With PBEsol, we obtain for ZnMgSr4Sb4 (Cm) a ρ of 4.789 g/cm3, an average nearest-neighbour interatomic distance of 2.991 angstrom, a lattice constant a of 17.51 angstrom, a lattice constant b of 4.693 angstrom, a cell parameter along the c axis of 7.827 angstrom and a conventional unit cell angle β of 91.23 °.
Calculations on the (110) surface of MgAgSn (I4/mmm) (6.8 Å film) with LDA yield a D(E) averaged from about 0.2 eV below to about 0.2 eV above E_F of 0.520 states/eV per atom.
With LDA, we obtain for a 2D form of CdAt2 (R-3m) (number of layers: 2) a conduction-band effective mass of 0.14 m_0.
With PBEsol, we obtain for Rh substituting for Co in Co4SnSb12 (Im-3) (1 in 8) a D(E) averaged from about 0.4 eV below to about 0.4 eV above E_F of 0.354 states/eV per atom.
With HSE06+D3, we obtain for Mo2W2S2Te5Se (Cm) an average distance from Se to its 3 nearest neighbors of 2.512 angstrom and an average distance from Te to its 3 nearest neighbors of 2.696 angstrom.
With PBEsol, we obtain for Al3Ca3Si2SbO14 (P321) a calculated largest spacing between adjacent energy levels near the Fermi level of 4.065 eV and a calculated HOMO-LUMO energy gap ΔE_HL of 4.065 eV.
With r2SCAN+rVV10, we obtain for the (11-20) surface of CaLaNi4Ge2 (P-6m2) (4.1 Å film) a work function of 3.66 eV.
Calculations on KPrS2 (R-3m) with MS0 yield a magnetic moment per atom of 0.50 μ_B/atom.
In experiments on HfO2 (phase not stated), the electron affinity is 2.5 eV. With LDA, we obtain for the (100) surface of baddeleyite-type hafnia (thickness t = 15.1 Å) an electron affinity χ of 3.96 eV.
Calculations on P substituting for O (5-fold site) in LaVO3 (Pnma) (1 in 24) with r2SCAN+D3(BJ) (remark: not the ground state) yield a total magnetic moment per cell of 15 μB and a largest single-site spin moment (m_max) of 1.565 μB.
With HSE06, we obtain for the (110) surface of Cr4W (I4/m) (thickness t = 9.2 Å) (remark: doubtful: it includes the strain energy of another functional's geometry) a specific surface energy of 3.85 J/m².
With PBEsol, we obtain for B on the C site in AuZr2C (P63/mmc) (sublattice concentration 1/8) a D(E) averaged from about 0.4 eV below to about 0.4 eV above E_F of 0.691 states/eV per atom.